DFT results

Q: What does DD-PBE0 on HSE06 geometries give for Y on La's site next to a vacancy of O in hexagonal La2O3 (P-3m1) (charge +1, spin 1/2, on the O site with 6 La at a mean 2.73 Å, about Cs symmetry, nucleus: La with 7 O at 2.35 to 2.75 Å, 3.82 Å from the atom with the most spin) (remark: the isotropic part lacks core polarization)?
A: The isotropic HFCC for lanthanum-139 is 10.8 MHz and the ¹³⁹La dipolar hyperfine term A_dip (A∥ = A_iso + 2A_dip) is 0.16 MHz.